First-principles data

Ti<sub>4</sub>NbC<sub>4</sub> (I4/m), Si<sub>C</sub>, on 1 of 16 sublattice sites; r²SCAN+D3(BJ) (remark: doubtful: it includes the strain energy of another functional's geometry); ΔE<sub>sub</sub> 3.5 eV
UCuGe (P-6m2), (11-20) surface, 4.1 Å film; PBEsol; magnetic moment 0.8 μB/atom
Ti2V4Pd3 (Fmm2); MACE-MPA-0 (machine-learned potential); Voigt–Reuss–Hill shear modulus 36.41 GPa; E<sub>VRH</sub> 100.6 GPa; maximum zone-centre phonon frequency ω<sub>max</sub> of the modelled cell 266.9 cm^-1; mixing enthalpy with respect to I4/mmm Ti<sub>2</sub>Pd and I4/mmm V<sub>2</sub>Pd 39.74 meV per atom; Poisson's ratio from the Hill-averaged bulk and shear moduli 0.381; longitudinal wave velocity of the polycrystalline aggregate 4.963 km/s
Cs3IrF6 (C2/m), (010) surface, 12.8 Å film; optB88-vdW; EA 1.9 eV
Zr2CoGe (P21/m); SOGGA; density of states N(E) averaged over approximately E<sub>F</sub> ± 0.2 eV 0.991 states/eV per atom
TaMoN<sub>2</sub> (P2); PET-OMAD-S (machine-learned potential); volume 10 Å^3/atom
tetragonal lead(II,IV) oxide, Rh<sub>Pb</sub> (6-fold site), on 1 of 12 sublattice sites; HSE06+SOC (remark: doubtful); computed widest gap in the density of states around E<sub>F</sub> 1.456 eV; computed energy separation between the highest filled and lowest empty states 1.456 eV; total magnetic moment per cell 0.249 μB; maximum site-projected spin moment 0.144 μB; maximum magnitude of the site-projected orbital moment 0.133 μB; vs lab value: undoped Pb3O4 (red lead, P42/mbc): band gap = 2.14 eV
CoNi<sub>4</sub>Cu (P4/mmm); PBEsol; computed band gap 0.0 eV
Ta4Mo3 (C2/m), (100) surface, 10.1 Å film; HSE06; computed band gap 0.0 eV
RbSrCl3 (Pnma), (001) surface, 7.6 Å film; r²SCAN; ionization potential (IP) 7.0 eV
SnZnTe<sub>2</sub> (P6<sub>3</sub>mc), 2D slab, thickness 1 layer; PBEsol+D3(BJ) (remark: doubtful); ionization potential (IP) 5.7 eV
Mg<sub>5</sub>Si<sub>3</sub> (I4/mcm), Zn<sub>Mg</sub> (5-fold site), on 1 of 40 sublattice sites; PBEsol (remark: doubtful: the cells may differ in a second way, such as a distortion that only some of them made, so their differences needn't come from the stated change); density of states N(E) averaged over approximately E<sub>F</sub> ± 0.4 eV 0.343 states/eV per atom